Compound, Space group, System, Functional, Remark, Result
epsilon-FeSi(001) slab, P2₁3, d_slab = 4.4 Å, optB88-vdW, -, vacuum work function 4.45 eV
AlSb, Cmc21, "neutral Sb interstitial, under +0.5% of biaxial strain in the (11-20) plane, 32-atom cell, Al-rich", SevenNet-l3i5 (machine-learned potential), -, defect formation energy 2.45 eV
InNbO4, P2/c, -, PBE0@PBE, -, "calculated direct gap E_g,dir 5.877 eV"
YFeNiSi2, I-4m2, "(100) surface, 7.7 Å film", RPBE, doubtful, density of states N(E) averaged over approximately E_F ± 0.2 eV 0.768 states/eV per atom